Computed values

alpha-quartz SiO2 (space group P3221), C on O's site next to interstitial Na by HSE (remark: the host may rearrange around Na_i(-1)) -> binding energy (positive if they attract) (Fermi level at the conduction band's bottom) 0.87 eV
gallium monoarsenide, boron-carbon pair (B<sub>Ga</sub>–C<sub>As</sub>) by r²SCAN -> binding energy (positive if they attract) (B_Ga(0) + C_As(-1) → B_Ga–C_As(-1)) -0.32 eV